First-principles data

When the band of the Si-O stretch of OH bonded to Si (one mode per cell) at the reacting site after the step O-H* + (O)2Hf(NEtMe)2* → (O)3Hf(NEtMe)* + HNEtMe (earlier: Hf(NEtMe)4 binds at O-H and loses NEtMe as HNEtMe, then the grafted group loses NEtMe as HNEtMe to another O-H) on amorphous SiO₂ with 4.1 OH/nm² (lateral cell size 1.5 nm²) is calculated with GGA-PBEsol (remark: not checked against measurements; one small patch, and a learned potential made the glass; the product may have lower forms; rough, from few k-points), the IR intensity per cell summed over both in-plane directions is 89 km/mol.

We ran r²SCAN+rVV10//rev-vdW-DF2 on the reaction Ru(C2H5)Cp(CO)2* → Ru(cyclo[CCHCHCHCH])(C2H5)(CO)2* + H* on Ru(10-15) precovered with 8.9 O per nm² (1.69 nm² cell) (remark: the same calculation in rev-vdW-DF2 missed its lab check on clean surfaces' barriers; the layer has a lower arrangement that the search missed; the layer rearranges into a higher form than its reference, and a lower one may exist; the search may have missed a lower arrangement of the layer) and found that its transition-state energy referenced to the vapor-phase reactant is -1.42 eV.

When the reaction Al-O + NH3 → Al-NH2 + H-O of one molecule with one Al-O bond in amorphous Al3O3N (at one 1.86 Å bond picked as typical, with the attacked Al bonded to 5 O and 1 N, and the leaving O to 3 Al at angles of 129° and 140° to the bond) is calculated with r²SCAN on r²SCAN+rVV10 geometries (remark: not checked against measurements; a learned potential made the glass; other bonds change too; the search is unsure in glasses with a metal; includes a lasting rearrangement of the glass), the energy of the molecular precursor state relative to the gas-phase molecule plus the empty glass is 2.53 eV.

We ran r²SCAN on a metal with a share of the trapped electrons at an O vacancy holding one H (charge -1; with two electrons trapped on metals) in amorphous ternary oxide containing indium and zinc in a mole ratio of 1 to 3 (remark: such values missed their lab check, which had only other elements; a learned potential made the glass; most sites may ionize in a larger cell; some sites aren't minima in HSE06; some sites include a lasting rearrangement of the glass; most sites are probably less stable than at charge +1) and found that its average absolute ¹¹⁵In quadrupole coupling constant C_Q over 21 sites occupied by In is 242 MHz, its unsigned quadrupolar coupling C_Q of the ¹¹⁵In nucleus, lowest value among 21 sites where the species is In is 73 MHz, its max. absolute ¹¹⁵In QCC (C_Q, 21 In sites) is 428 MHz, its 1σ scatter of absolute ¹¹⁵In C_Q values over 21 sites occupied by In is 82 MHz, its absolute value of C_Q(¹¹⁵In), averaged over the 3 sites with 3-fold oxygen coordination is 399 MHz and its absolute value of C_Q(¹¹⁵In), averaged over the 11 sites with 4-fold oxygen coordination is 213 MHz.

We ran B3LYP-D4/C-PCM on the third intermediate in the aqueous cleavage of the Si-Si bond of SiF2-Si on an edge of a ten-atom cage cut from silicon and capped with H, as on a (100) face (a cluster model of silicon) by F⁻ with NH4⁺ (3 further explicit waters, etchant at 1 mol/L, its parts already together, associative path; at this point: with the bond broken and a new group on the center) and found that its length of the Si–Si bond to the leaving group is 4.578 Å, its new Si–O bond length is 1.885 Å and its angle subtended at the central atom by the added group and the leaving group is 35 deg.

We ran optB88-vdW//rev-vdW-DF2 on the reaction Rh(hfac)(CO)2* → Rh(hfac)(CO)* + CO* on Rh(211) precovered with 5.6 Al per nm² (1.78 nm² cell, hfac: hexafluoroacetylacetonate) (remark: the same calculation in rev-vdW-DF2 missed its lab check on clean surfaces' barriers; it binds differently on the clean surface) and found that its transition-state energy relative to that on the clean surface, both referenced to the gas phase is -1.57 eV.

When the reaction H2* → 2 H* on Si-terminated Mo3Si(110) precovered with 8.9 Si per nm² (1.35 nm² cell) is calculated with optB88-vdW//rev-vdW-DF2 (remark: the same calculation in rev-vdW-DF2 missed its lab check on clean surfaces' barriers; DFT didn't follow the whole path), the forward activation barrier from the adsorbed reactant is 0.44 eV, the E_a,rev (from separately adsorbed products) is 1.15 eV and the transition-state energy referenced to the vapor-phase reactant is 0.35 eV.

We ran LAK on r²SCAN geometries on an O atom (bonded to 1 Ga and 2 Zn; to 2 Ga and 2 Zn without the defect; 3.01 Å from the defect) at an O vacancy holding two H (charge 0; as two H on metals; the missing O was bonded to 1 In, 1 Ga and 2 Zn; nearest metals Zn at 1.9 Å, Zn at 2.0 Å, In at 2.2 Å, Ga at 2.3 Å and Ga at 3.6 Å) in amorphous indium gallium zinc oxide with an atomic ratio of In:Ga:Zn = 1:4:1 (remark: such values missed their lab check; a learned potential made the glass; includes a lasting rearrangement of the glass) and found that its ¹⁷O C_Q is -2.14 MHz.

We ran rev-vdW-DF2 on HCOOH adsorbed on Mo(110) precovered with 2.9 (CH3)3CN per nm² (1.75 nm² cell) (remark: this method missed its lab check on clean surfaces; the clean surface's cell may differ in width) and found that its ΔΔE_ads vs. clean surface (positive = weaker binding) is 0.41 eV.

When Gd on Ge's site in rutile GeO2 (P42/mnm) is calculated with HSE (remark: the host's gap may be too narrow; not checked against measurements; 4f levels left out), the ε(+/0) − E_v is 0.12 eV, the E_c − ε(+/0) is 3.66 eV, the ε(0/-) − E_v is 0.41 eV and the E_c − ε(0/-) is 3.37 eV.

When the homogeneous gas reaction in which MoO₂F₂ and SiH₂I₂ swap ligands to yield MoO₂FI and SiH₂FI is calculated with CCSD(T)//ωB97X-D3(BJ) (remark: not checked against measurements; its basis overbinds saddles with such heavy atoms, so the barrier is probably too low), the enthalpy barrier at 298 K with respect to the free reactants on the singlet potential energy surface is 28.0 kJ mol⁻¹.

We ran r²SCAN on a missing arsenic atom near the interface of In₀.₅Ga₀.₅As coherently grown on InP(001) (6.6 Å into the In0.5Ga0.5As from interface 1, at a site bonded to 2 Ga + 2 In, Fermi level at the VBM of In0.5Ga0.5As, against grey As) (remark: one site in one model; not checked against measurements) and found that its formation energy of the defect with charge q = +3 is 3.29 eV, its formation energy of the defect with charge q = +1 is 2.30 eV, its formation energy of the defect with charge q = 0 is 2.82 eV and its formation energy of the defect with charge q = -2 is 4.14 eV.

When Sn(NMe2)4 adsorbed on bare bixbyite Y2O3(111) (non-dissociative adsorption, θ = 0.52 nm⁻²) is calculated with r²SCAN+rVV10 (remark: not checked against measurements), the electronic adsorption energy ΔE_ads, exothermic negative is -2.87 eV.

When Li on Ga's site in zinc-blende GaP (F-43m) (charge -2, atom: P with 3 Ga at 2.31 Å and 1 Li at 2.35 Å, 2.3 Å from the defect) is calculated with PBEsol ΔSCF on r²SCAN geometries (remark: such values missed their lab check, which had only other elements; one k-point can split like atoms by about 0.3 eV), the P 2p core-level shift (CLS) referenced to the ideal bulk crystal is -1.23 eV.

When copper incorporated on the silicon sublattice in β-SiC (M_tot = 2 μ_B at q = +1, M_tot = 3 μ_B at q = 0) is calculated with HSE (remark: the spin is unsure; such energies were too low in their lab check), the vertical photoluminescence energy for electron capture at charge +1 is 1.86 eV and the vertical optical ionization energy, hole to the valence band, initial charge state +1 is 0.37 eV.

We ran HSE on magnesium incorporated on the indium sublattice paired with aluminum incorporated on the indium sublattice in bixbyite In₂O₃ (Ia3̄) (charge 0, spin 1/2, on the In site with 6 O at a mean 2.18 Å and the In site with 6 O at a mean 2.19 Å, about C1 symmetry, nucleus: O with 1 Al at 1.97 Å and 2 In at 2.26 to 2.35 Å, with the most spin) (remark: a lower, rearranged state exists) and found that its Fermi contact hyperfine coupling a_iso of ¹⁷O is -46.2 MHz, its ¹⁷O anisotropic hfi parameter (A∥ − a)/2 is -117 MHz, its nuclear quadrupole coupling constant of ¹⁷O is -12.6 MHz, its quadrupole asymmetry parameter is 0.13, its spin density integrated over the atom's Voronoi cell is 0.778 electrons and its PAW-sphere s spin population of the atom is 0.011 electrons.